Simulation summary

Formula  Symmetry  Functional  Remark  net spin moment [μB/atom]
W₂Cu₂O₇  P-1, triclinic  r²SCAN  -  0.00
CuPt₄K  P-6m2, hexagonal  r²SCAN  -  0.00
Nb2WRe5N12  Amm2  GGA-PBEsol  -  0.00
V₄Cr₂N₇  P-6m2, hexagonal  r²SCAN  -  0.00
TcTa₁₁Ge₂₄  C222, orthorhombic  GGA-PBEsol  -  0.00
Zr₁₁N₁₂  P-3m1, trigonal  GGA-PBEsol  -  0.00
Ga₂GeAs₂  R3m, rhombohedral  r²SCAN  -  0.00
Ni2Cu2Zn3Ge  Pn-3m  HSE  -  0.00
Be₄CuPd  F-43m, cubic  r2SCAN+rVV10  -  0.00
tetragonal lead tin fluoride  -  GGA-PBEsol  -  0.00
PdDySb  P6₃mc, hexagonal  r²SCAN  4f moments left out  0.00
Ge₃Si₃₇C₄₀  Cm, monoclinic  r2SCAN+rVV10  -  0.00
Pd₂CaAs₂  I4/mmm, tetragonal  r²SCAN  -  0.00
LaMn2AuTe2O12  C2/c  r2SCAN+U  -  0.00
Bi₄LaCs₅Te₁₀  Cmcm, orthorhombic  r2SCAN+rVV10  -  0.00
TaBa₃F₁₁  Fmmm, orthorhombic  r2SCAN+rVV10  -  0.00
AgLa₂Sb₃O₁₁  Pn-3, cubic  GGA-PBEsol  -  0.00
ScSbSe3  P21/c  r2SCAN+rVV10  -  0.00
Ga₁₅CuNi₁₆  Fm-3m, cubic  r²SCAN  -  0.00
BiCuOTe (bismuth copper oxytelluride)  P4/nmm, tetragonal  HSE  -  0.00
Cu₂SiO₃  Cmc2₁, orthorhombic  B3LYP  -  0.00
Zr₂Hf₃Si₄  P4₁2₁2, tetragonal  r²SCAN  -  0.00
GaSr₃NaSbAsTe₂  P2₁/c, monoclinic  r2SCAN+rVV10  -  0.00
WTa₇Gd₈O₃₂  C2, monoclinic  r²SCAN  the magnetic order is undecided  0.56